DFT results

rhombohedral KNa₂ScCl₆ (potassium sodium scandium chloride) [R3]; r2SCAN+rVV10; cell volume per atom: 26.1 Å³/atom
orthorhombic CsLaCuF₆ (cesium lanthanum copper fluoride) [Imma]; r2SCAN+U; absolute value of the nuclear quadrupole coupling constant of lanthanum: 43.3 MHz; highest La NQR frequency: 8.55 MHz; zz component of the Cu electric-field-gradient tensor in its principal axis system: -22.9 ×10²¹ V/m²; η of the EFG at Cu: 0.06; absolute value of the nuclear quadrupole coupling constant of copper: 122 MHz; highest Cu NQR frequency: 61.0 MHz
monoclinic BiMoS (bismuth molybdenum sulfide) [C2/m]; r2SCAN+rVV10; reflectivity at 450 nm: 47 %; reflectivity at 550 nm: 48 %; reflectivity at 633 nm: 48 %; reflectivity at 650 nm: 48 %
hexagonal Sr₆GaN₅ (strontium gallium nitride) [P6₃/mcm]; r2SCAN; K/μ: 2.13; longitudinal elastic wave velocity (v_l): 4.95 km/s; transverse sound velocity: 2.66 km/s; Debye velocity: 2.97 km/s; Debye temperature: 321 K; lower limit of lattice thermal conductivity: 0.75 W/m-K
tetragonal Rh₄PdPt₄ intermetallic [I4/mmm]; r2SCAN; g(E_F): 1.33 per eV per atom
trigonal ScGaTeO₆ [P3̄1c]; r2SCAN; effective mass of conduction electrons within the a–b plane: 1.4 m₀; m_e*[001]: 1.2 m₀
hexagonal Sr₂Mg₁₇ intermetallic [P6₃/mmc]; r2SCAN; bulk modulus B_0: 34 GPa
cubic K₄MgNp₃O₁₂ (potassium magnesium neptunium oxide) [Im3̄m]; r2SCAN+U; avg. Bader vol. (K): 17.7 Å^3; avg. Bader vol. (Mg): 5.5 Å^3; avg. Bader vol. (Np): 13.7 Å^3; avg. Bader vol. (O): 15.0 Å^3